Computed values

With PET-OMat-S (machine-learned potential), we obtain for NbFe₅ (space group F4̄3m, no. 216) (pressurized to 6 GPa) a lowest optical phonon at the zone centre (negative if imaginary) of 139.9 cm⁻¹.
Calculations on Zr3CoZn2 (space group P4/mmm) with HSEsol (remark: not the ground state; doubtful) yield a lowest optical phonon at the zone centre (negative if imaginary) of 59.22 cm⁻¹.
With DFT (r2SCAN), we obtain for Pb3Ta2O8 (space group R-3m) a lowest optical phonon at the zone centre (negative if imaginary) of -43.14 cm⁻¹.
Calculations on Mn₃ZnC (space group Pm3̄m, no. 221) (-2.4% (110) biaxial strain) with MACE-MPA-0 (machine-learned potential) yield a lowest optical phonon at the zone centre (negative if imaginary) of 121.8 cm⁻¹.
With DFT (PBEsol), we obtain for CaSbO₂Cl (space group P2₁/m, no. 11) (+1% (001) biaxial strain) a lowest optical phonon at the zone centre (negative if imaginary) of 81.81 cm⁻¹, a mean electronic relative permittivity of 4.006 and a long-wavelength refractive index (mean over directions) of 2.002.
Calculations on ordered Mg₀.₇₅Zn₀.₂₅O (space group P6̄m2, no. 187) with DFT (PBEsol) yield a lowest optical phonon at the zone centre (negative if imaginary) of 149.6 cm⁻¹, a mean lattice thermal conductivity at 300 K of 29.20 W/(m K), a lattice thermal conductivity across the c axis at 300 K of 26.07 W/(m K), a lattice thermal conductivity along the c axis at 300 K of 35.45 W/(m K) and a mean lattice thermal conductivity at 300 K with a single isotope of each element of 30.36 W/(m K).
With DFT (PBEsol), we obtain for RbK₂ReO₄ (space group I4̄, no. 82) a lowest optical phonon at the zone centre (negative if imaginary) of 74.25 cm⁻¹, a mean electronic relative permittivity of 3.163, a long-wavelength refractive index (mean over directions) of 1.779 and a birefringence (extraordinary less ordinary index) of -0.061.
Calculations on As₂O₂Se (space group I4/mmm, no. 139) with MACE-MPA-0 (machine-learned potential) yield a lowest optical phonon at the zone centre (negative if imaginary) of -127.7 cm⁻¹.
Calculations on BaGa₂Se₄ (space group I4/m, no. 87) with MACE-MPA-0 (machine-learned potential) yield a lowest optical phonon at the zone centre (negative if imaginary) of -50.05 cm⁻¹.
With DFT (PBEsol), we obtain for fluorite-type PtAl₂ (space group Fm3̄m, no. 225) (applied [001]–[110] shear of +3.38%) a lowest optical phonon at the zone centre (negative if imaginary) of 232.4 cm⁻¹.
With MACE-MPA-0 (machine-learned potential), we obtain for TaNiSi (space group F-43m) (at 10 GPa) a lowest optical phonon at the zone centre (negative if imaginary) of 217.4 cm⁻¹.
Calculations on CsBrF (space group I4/mmm, no. 139) with DFT (r2SCAN) yield a lowest optical phonon at the zone centre (negative if imaginary) of 31.58 cm⁻¹.